Formula, Space group, System, Method, Remark, Result
bare TiN(100) against amorphous SiO2 terminated by 4.1 OH per nm², -, "initial uptake of tricarbonyl(trimethylenemethane)ruthenium after the inhibitor butanethiol (100 Pa; a full layer wherever it stays), precursor gas at 10 Pa", transition-state theory on rev-vdW-DF2//r²SCAN+rVV10 (no better than guessing on published processes), "this method missed its lab check on sticking probabilities; first steps on ideal surfaces, not a film's selectivity; one patch of a glass that a learned potential made; the reference surface relaxed to a lower form; the slab has a lower form; this approach missed its lab check on selectivity; uptake on TiN(100) may be too low", "log₁₀ of the uptake selectivity ratio, TiN(100) over SiO2, at 150 °C -58.4"
"Al,Ga-codoped polar orthorhombic (Pca2_1) ZrO2 with Al on 3.12% and Ga on 3.12% of the cation sites and compensating vacancies on 1.56% of the O sites", -, "zero stress, one Zr30AlGaO63 SQS supercell, coherent switching, oxygen moving across the cation planes, Pbcm pathway", HSE06 on r²SCAN+rVV10 geometries, not checked against measurements, switching barrier Eb 154.0 meV per formula unit
NH3 adsorbed on silicon (100)-(2×1) terminated with one Br per dimer atom, -, "coverage 0.85 × 10¹⁴ cm⁻², molecular state", RPA@PBEsol//r²SCAN+rVV10, not checked against measurements, "adsorption energy, defined as E(adsorbate/surface) − E(surface) − E(free adsorbate) -0.13 eV"
indium phosphide (InP), -, "phosphorus monovacancy, charge 0, spin 1/2, about D2d symmetry, nucleus: P with 4 In at 2.56 Å, 6.54 Å from the atom with the most spin, mean of 8 alike", r²SCAN on HSE06 geometries, this charge is never the stable one; a mean over unlike nuclei or directions, atomic spin population (Voronoi partitioning) 0.008 electrons
Mo(CO)4* dissociation to Mo(CO)3* + CO* on Si-terminated MoSi2(112) (tetragonal phase), -, -, RPBE//rev-vdW-DF2, -, activation energy from the adsorbed reactant 0.75 eV
polar orthorhombic (Pca21) HfO2 with Si on 6.25% of the cation sites, -, "(001) film, +1% biaxial strain, one Hf30Si2O64 SQS", HSE06 on r²SCAN+rVV10 geometries, not checked against measurements; the polar phase is strongly distorted, computed E_gap (counting any defect levels) 6.08 eV
sublimation of W2(O2CCF3)4, -, "molecules joined by long bonds, space group P-1, 1 formula unit per primitive cell, hypothetical packing copied from the Mo analogue", rev-vdW-DF2, "this method missed its lab check on differences between like compounds; probably too high, as the crystal has no thermal expansion or disorder; a very soft mode may overstate the entropy and pressure", "subl. entropy (298 K, 1 bar) 271 J/(mol K)"
antipolar orthorhombic (Pbca) HfO2 with Ba on 3.12% of the cation sites and compensating vacancies on 1.56% of the O sites, -, "clamped to the polar phase's (111) plane at +2% biaxial strain, in its own lowest orientation, one quasi-random Hf31BaO63 cell", GGA-PBEsol, not checked against measurements, energy relative to the polar o-phase (Pca2_1) film -6.4 meV per formula unit
gas-phase dissociative electron attachment e⁻ + ZrMeF → ZrF⁻ + CH3, -, -, PBE0-D3(BJ)//ωB97X-D3(BJ), not checked against measurements; a ground state's spin is unsure, 0 K thermochemical limit for the reaction 2.18 eV
4H-SiC, P63mc, "Nb on C's site, on the 2a site with 4 Si neighbours at a mean 1.89 Å", r²SCAN with HSE06 band edges + a polaron self-interaction correction, less sure for a partly filled d or f shell; a charge may not be stable; the host's gap may be too narrow, (+/0) CTL above the VBM 2.39 eV; (+/0) CTL below the CBM 0.75 eV
CH3O on CH2CHCH2/Rh(111) at a precoverage of 3.0 CH2CHCH2/nm², -, surface cell area 1.01 nm², RPBE//rev-vdW-DF2, the same calculation in rev-vdW-DF2 missed its lab check on clean surfaces, "ΔE_form with CH4, H2O and H2 gases as the energy reference 2.10 eV; adsorption energy penalty vs. the clean surface (positive = weaker binding) 0.43 eV"
orthorhombic intermetallic Pt5Al3, Pbam, -, r²SCAN+rVV10//rev-vdW-DF2, not checked against measurements, formation free energy at 200 °C including harmonic vibrational contributions -0.942 eV per atom; formation free energy at 300 °C including harmonic vibrational contributions -0.942 eV per atom; formation free energy at 400 °C including harmonic vibrational contributions -0.941 eV per atom
reaction CH2C* → CH2* + C* on Si-terminated HfSi(210) (axes b < c < a), -, -, harmonic transition-state theory on rev-vdW-DF2, this method missed its lab check on barriers, log10 kf(200 °C) in s⁻¹ -8.2; log10 kf(300 °C) in s⁻¹ -4.5; log10 kf(400 °C) in s⁻¹ -1.9
gaseous PF2Cl, -, name: chlorodifluorophosphine, ωB97M-V//ωB97X-D3(BJ), not checked against measurements, IP_ad 10.69 eV; adiabatic electron affinity EA_ad 0.57 eV; VDE (anion) 3.31 eV
cubic Ag, Fm-3m, "kink in the [011]-directed step bounding the (100) terrace, non-reconstructed (29 -5 3) vicinal slab, 11.5 Å kink separation, 10.4 Å terrace width, mean for 8-coordinate silver atoms counting bonds up to 3.44 Å", GGA-PBEsol, -, outward relaxation perpendicular to the vicinal surface relative to the bulk-terminated position -0.04 angstrom; average bond length change relative to bulk -0.8 %; centroid of the occupied d-projected DOS with respect to EF -4.06 eV
a-Si3N4 with 4.3 NH2 sites and 4.3 NH sites per nm² of surface, -, "surface Si atom (bonded to 3 N, and to O of the adsorbate; 2.3 Å below the adsorbate-free surface's top heavy atom) beside reacted RuCpEt(CO)2 (inserted into a surface Si-N bond), surface coverage 0.86 nm⁻²", r²SCAN ΔSCF on r²SCAN+rVV10 geometries, "its lab check passed, but had no case like this; one small patch, and a learned potential made the glass; the surface is metastable, as it has a lower form; other products may be lower", Si 2p3/2 XPS peak position on a binding-energy scale zeroed at the adsorbate-free surface's vacuum level and calibrated with one measured line 105.32 eV; Si 2p3/2 core-level shift with respect to the substrate line 0.08 eV; initial-state term of ΔEB(Si 2p3/2) relative to the substrate line 0.02 eV; ΔBE_final(Si 2p3/2) vs. substrate peak 0.06 eV